First-principles data

Task: estimate the r²SCAN result for monoclinic CuSeO4 (copper selenate) [#11].
Answer: net spin moment 0.00 μB per atom

Q: What does r²SCAN give for Ba3Sr3Ag2Zn [Amm2]?
A: The net spin moment is 0.00 μB per atom.

Task: estimate the r²SCAN result for monoclinic TcMgLa2O6 [#12].
Answer: net spin moment 0.00 μB per atom

Q: What does r²SCAN give for monoclinic OsZnYb2O6 [#12]?
A: The net spin moment is 0.00 μB per atom.

Task: estimate the r²SCAN result for tetragonal RhFeTa4 [#124].
Answer: net spin moment 0.13 μB per atom

Q: What does r²SCAN+U give for NaCo(CO3)(PO4) [P21]?
A: The net spin moment is 0.00 μB per atom.

Q: What does r²SCAN+rVV10 give for rock-salt manganese telluride?
A: The net spin moment is 0.00 μB per atom.

Q: What does r²SCAN+U give for Mg2NiNb2O8 [C2/c]?
A: The net spin moment is 0.15 μB per atom.

Task: estimate the r²SCAN result for Nb2MnFe5B2 [P4/mbm].
Answer: net spin moment 0.00 μB per atom

Q: What does r²SCAN give for orthorhombic OsSrNa2O5 [#71]?
A: The net spin moment is 0.00 μB per atom.

Q: What does r²SCAN give for hexagonal CuFe3Nb2 [#194]?
A: The net spin moment is 0.00 μB per atom.

Task: estimate the r²SCAN+rVV10 result for monoclinic IrAg2Cl8 [#12].
Answer: net spin moment 0.09 μB per atom

Q: What does r²SCAN+rVV10 give for C4H18Cl3GdN6O8 [C2/c]?
A: The net spin moment is 0.17 μB per atom.

Q: What does r²SCAN give for orthorhombic Cr6SrGe6 [#38]?
A: The net spin moment is 0.00 μB per atom.

Q: What does r²SCAN give for monoclinic Pt3Ni [#12]?
A: The net spin moment is 0.46 μB per atom.

Q: What does r²SCAN+U give for monoclinic Na3CuCO7P [#11]?
A: The net spin moment is 0.00 μB per atom.

Q: What does r²SCAN give for hexagonal Co2Ti [#194]?
A: The net spin moment is 0.64 μB per atom.

Q: What does r²SCAN+U give for monoclinic PdCoP2O7 [#5]?
A: The net spin moment is 0.00 μB per atom.

Q: What does r²SCAN give for hexagonal Pt13Ni2La3 [#191]?
A: The net spin moment is 0.04 μB per atom.

Q: What does r²SCAN+U+rVV10 give for monoclinic HfMnF6 [#12]?
A: The net spin moment is 0.62 μB per atom.

Q: What does r²SCAN give for monoclinic Al9Fe3Y2 [#15]?
A: The net spin moment is 0.00 μB per atom.

Q: What does r²SCAN give for tetragonal Pt2Rh9Ni [#123]?
A: The net spin moment is 0.30 μB per atom.

Q: What does r²SCAN give for La6FeNiIn2 [I4mm]?
A: The net spin moment is 0.00 μB per atom.

Q: What does r²SCAN+rVV10 give for rhombohedral UCe3K3S8 [#166]?
A: The net spin moment is 0.33 μB per atom.

Task: estimate the r²SCAN result for tetragonal Rh4Ni4Co [#139].
Answer: net spin moment 0.98 μB per atom

Task: estimate the r²SCAN+rVV10 result for monoclinic U2CrTl3S6 [#12].
Answer: net spin moment 0.75 μB per atom

Task: estimate the r²SCAN result for C15b Ni5Hf.
Answer: net spin moment 0.24 μB per atom

Q: What does r²SCAN give for AuBe5-type Ni5Zr [#216]?
A: The net spin moment is 0.26 μB per atom.

Task: estimate the r²SCAN+U+rVV10 result for Na2Mn2Br7 [C2/m].
Answer: net spin moment 0.82 μB per atom

Task: estimate the r²SCAN+rVV10 result for cubic AmInFr2I6 [#225].
Answer: net spin moment 0.00 μB per atom

Q: What does r²SCAN give for tetragonal PdCoLa2N [#123]?
A: The net spin moment is 0.00 μB per atom.

Task: estimate the r²SCAN+U result for triclinic BaCuC2O6 [#2].
Answer: net spin moment 0.00 μB per atom